r2SCAN on r2SCAN+rVV10 geometries run on Hf on the Al site at the 180° domain boundary on the (11-20) plane in wurtzite AlN, (11-20) armchair IDB, defect in the +1 charge state, 107 Å² of wall per defect, wall constrained to stay flat while moving (remark: not checked against measurements; uncorrected for its images' field, which can attract the wall) finished: barrier to the wall stepping through the defect in the more favorable direction = 1.789 eV, ΔE‡ of the domain-wall step through the defect, harder direction = 1.789 eV, overall DW propagation barrier across the defect site (easier direction) = 2.070 eV, overall DW propagation barrier across the defect site (harder direction) = 2.070 eV
r2SCAN+rVV10 run on Ti substituting for Zr at the 180° domain wall on (010) in ferroelectric orthorhombic (Pca2_1) ZrO2, same tetragonal distortion in both domains, no polar-layer offset, q = 0, defect at nonpolar parent coordinates (0, 0, 0), 54 Å² of DW per defect, DW motion without O leaving its cation tetrahedron (remark: not checked against measurements) finished: barrier to the wall stepping through the defect in the more favorable direction = 0.033 eV, ΔE‡ of the domain-wall step through the defect, harder direction = 0.093 eV, overall DW propagation barrier across the defect site (easier direction) = 0.260 eV, overall DW propagation barrier across the defect site (harder direction) = 0.261 eV, DW migration barrier, defect-free, same wall area = 0.096 eV
r2SCAN+rVV10 run on La on the Ga site at the 180° domain boundary on the (21-30) plane in wurtzite GaN, kinked IDB*, kink spacing 2½ cells, migrating by kink motion, charge state 0, one defect per 87 Å² of wall (remark: not checked against measurements) finished: barrier to the wall stepping through the defect in the more favorable direction = 0.806 eV, ΔE‡ of the domain-wall step through the defect, harder direction = 0.833 eV, overall DW propagation barrier across the defect site (easier direction) = 1.341 eV, overall DW propagation barrier across the defect site (harder direction) = 1.434 eV, DW migration barrier, defect-free, same wall area = 1.138 eV
LDA on r2SCAN+rVV10 geometries run on Ga in place of Zn at the 180° domain wall on (10-10) in wurtzite ZnO, the zigzag inversion boundary IDB*, charge +1, one defect per 101 Å² of wall, wall moving held flat (remark: not checked against measurements; uncorrected for its images' field, which can attract the wall) finished: barrier to the wall stepping through the defect in the more favorable direction = 1.444 eV, ΔE‡ of the domain-wall step through the defect, harder direction = 1.578 eV, overall DW propagation barrier across the defect site (easier direction) = 1.679 eV, overall DW propagation barrier across the defect site (harder direction) = 1.694 eV
HSE06 on r2SCAN+rVV10 geometries run on B on the Al site at the 180° domain boundary on the (10-10) plane in wurtzite AlN, +4% in-plane (0001) biaxial strain, zigzag inversion domain wall IDB*, charge 0, wall coverage of one defect per 94 Å², sideways motion with the wall held flat (remark: not checked against measurements; the path didn't fully converge) finished: barrier to the wall stepping through the defect in the more favorable direction = 1.891 eV, ΔE‡ of the domain-wall step through the defect, harder direction = 1.922 eV, overall DW propagation barrier across the defect site (easier direction) = 2.036 eV, overall DW propagation barrier across the defect site (harder direction) = 2.036 eV
LDA on r2SCAN+rVV10 geometries run on Al on the Ga site at the 180° domain boundary on the (10-10) plane in wurtzite GaN, IDB* zigzag inversion boundary, net charge 0 on the defect, defect density on the wall 1 per 99 Å², wall moving as a whole flat front (remark: not checked against measurements) finished: barrier to the wall stepping through the defect in the more favorable direction = 3.504 eV, ΔE‡ of the domain-wall step through the defect, harder direction = 3.520 eV, overall DW propagation barrier across the defect site (easier direction) = 3.511 eV, overall DW propagation barrier across the defect site (harder direction) = 3.520 eV, DW migration barrier, defect-free, same wall area = 3.459 eV
r2SCAN+rVV10 run on V_O at the 180° domain wall parallel to (010) in the polar orthorhombic Pca2₁ phase of HfO2, with the tetragonal pattern reversed and the polar layers in register, which is locally Pbca, charge +2, defect at (0.25, 0.25, 0.25) of the non-polar parent's cell, 4-fold O site, one defect per 53 Å² of wall, wall moving with oxygen staying in its cation tetrahedron (remark: not checked against measurements; a lower path may be missing; a lower form on the path isn't counted; a well on the path isn't counted; uncorrected for its images' field, which can attract the wall) finished: barrier to the wall stepping through the defect in the more favorable direction = 1.424 eV, ΔE‡ of the domain-wall step through the defect, harder direction = 1.450 eV
HSE06 on r2SCAN+rVV10 geometries run on Fe in place of Al at the 180° domain wall on (10-10) in wurtzite AlN, the zigzag inversion boundary IDB*, charge 0, one defect per 93 Å² of wall, wall moving held flat (remark: not checked against measurements) finished: barrier to the wall stepping through the defect in the more favorable direction = 3.006 eV, ΔE‡ of the domain-wall step through the defect, harder direction = 3.076 eV, overall DW propagation barrier across the defect site (easier direction) = 3.120 eV, overall DW propagation barrier across the defect site (harder direction) = 3.136 eV, DW migration barrier, defect-free, same wall area = 3.071 eV
r2SCAN on r2SCAN+rVV10 geometries run on Al substituting for Hf at the 180° domain wall on (010) in ferroelectric orthorhombic (Pca2_1) HfO2, with the tetragonal pattern reversed and the polar layers in register, which is locally Pbca, at +1% biaxial strain across the polar axis, charge -1, defect at (0, 0, 0) of the non-polar parent's cell, one defect per 53 Å² of wall, wall moving with oxygen crossing the cation plane (remark: not checked against measurements; uncorrected for its images' field, which can attract the wall) finished: barrier to the wall stepping through the defect in the more favorable direction = 0.657 eV, ΔE‡ of the domain-wall step through the defect, harder direction = 0.952 eV, overall DW propagation barrier across the defect site (easier direction) = 1.239 eV, overall DW propagation barrier across the defect site (harder direction) = 1.240 eV
r2SCAN on r2SCAN+rVV10 geometries run on N in place of O at the 180° domain wall on (010) in polar orthorhombic (Pca21) ZrO2, with the tetragonal pattern reversed and the polar layers in register, which is locally Pbca, charge -1, defect at (0.25, 0.25, 0.25) of the non-polar parent's cell, 4-fold O site, one defect per 54 Å² of wall, wall moving with oxygen crossing the cation plane (remark: not checked against measurements; uncorrected for its images' field, which can attract the wall) finished: barrier to the wall stepping through the defect in the more favorable direction = 0.701 eV, ΔE‡ of the domain-wall step through the defect, harder direction = 0.704 eV, overall DW propagation barrier across the defect site (easier direction) = 0.762 eV, overall DW propagation barrier across the defect site (harder direction) = 0.768 eV
r2SCAN+rVV10 run on proton bound to O at the 180° domain wall on (11-20) in R3c LiTaO3, for the Y wall, with a charge-+1 defect at (0.25, 0.625, 0.875) in rhombohedral coordinates of the non-polar parent and a wall defect density of 1 per 81 Å² (remark: not checked against measurements; uncorrected for its images' field, which can attract the wall) finished: barrier to the wall stepping through the defect in the more favorable direction = 0.056 eV, ΔE‡ of the domain-wall step through the defect, harder direction = 0.068 eV, overall DW propagation barrier across the defect site (easier direction) = 0.653 eV, overall DW propagation barrier across the defect site (harder direction) = 0.669 eV
r2SCAN+rVV10 run on Gd substituting for Hf at the 180° domain wall on (100) in ferroelectric orthorhombic (Pca2_1) HfO2, with the tetragonal pattern reversed and the polar layers in register, charge -1, defect at (0, 0, 0) of the non-polar parent's cell, one defect per 51 Å² of wall, wall moving with oxygen crossing the cation plane (remark: not checked against measurements; uncorrected for its images' field, which can attract the wall) finished: barrier to the wall stepping through the defect in the more favorable direction = 0.026 eV, ΔE‡ of the domain-wall step through the defect, harder direction = 0.243 eV, overall DW propagation barrier across the defect site (easier direction) = 0.358 eV, overall DW propagation barrier across the defect site (harder direction) = 0.359 eV